According to PBEsol on HSE06 geometries, a Fe_Ga-H_i pair in wurtzite GaN (#186) (q = 0, S = 2, approx. Cs point group) has a total iron spin population of 3.33 electrons, a total gallium spin population of 0.11 electrons, a total hydrogen spin population of 0.02 electrons and a total nitrogen spin population of 0.54 electrons. At the r²SCAN on HSE06 geometries level, Fe_Ga in ZnGaInO4 (#10) (Ga/Zn order: rows, defect charge: 0, electron spin S: 5/2, approx. point group: Cs) shows a total iron spin population of 4.13 electrons, a total gallium spin population of 0.02 electrons, a total indium spin population of 0.01 electrons, a total oxygen spin population of 0.81 electrons and a total zinc spin population of 0.04 electrons. At the PBEsol on HSE06 geometries level, Fe_Si in β-Si3N4 (q = 0, S = 2, approx. Cs point group) (remark: the ground state is unsure) shows a total iron spin population of 2.99 electrons, a total nitrogen spin population of 0.85 electrons and a total silicon spin population of 0.15 electrons. According to HSE06 hybrid DFT, an In_Si-Fe_i pair in diamond cubic Si (#227) (q = +1, S = 2, approx. Cs point group) has a total iron spin population of 3.11 electrons, a total indium spin population of 0.09 electrons and a total silicon spin population of 0.81 electrons. At the HSE06 hybrid DFT level, Fe_Zr in baddeleyite (ZrO2) (charge state +1, total spin 5/2, approximate point group C1) shows a total iron spin population of 3.67 electrons, a total oxygen spin population of 1.33 electrons and a total zirconium spin population of 0.00 electrons. At the HSE06 hybrid DFT level, Fe_Hf in ZrHfO4 (#7) (polar orthorhombic polymorph, (001) planes occupied alternately by hafnium and zirconium, defect with net charge -1, electron spin 5/2 and symmetry close to C1) shows a total iron spin population of 4.32 electrons, a total hafnium spin population of 0.01 electrons, a total oxygen spin population of 0.65 electrons and a total zirconium spin population of 0.02 electrons. According to r²SCAN on HSE06 geometries, Fe_In in bixbyite In2O3 (+2 charge state, spin-3/2, at the In site with 6 O neighbors at an average distance of 2.18 Å, near-S6 symmetry) has a total iron spin population of 2.80 electrons, a total indium spin population of 0.04 electrons and a total oxygen spin population of 0.16 electrons. At the PBEsol on HSE06 geometries level, Fe_Ti in anatase TiO2 (#141) (0 charge state, S = 2, approximate D2d symmetry) shows a total iron spin population of 3.14 electrons, a total oxygen spin population of 0.69 electrons and a total titanium spin population of 0.17 electrons.